Crystal & Space group & System & Method & Remark & Result \\
\hline
Ba4PBr5 & #71 & - & PET-OMat-S (machine-learned potential) & - & B_0 17 GPa \\
ZnO2 & Pa-3 & +1% biaxial strain in the (001) plane & AM05 & without LO-TO splitting & top zone-centre optical mode 865 cm^-1 \\
Cs2MoF5 & #123 & - & G0W0+BSE & not the ground state & binding energy of the lowest zero-momentum exciton 4.056 eV \\
ScInW2N6 & #6 & (100) in-plane biaxial strain of -1% & r2SCAN & - & E(ε) − E(0) 1.983 meV atom⁻¹; mean in-plane stress σ_∥ (positive = tensile) -2.244 GPa \\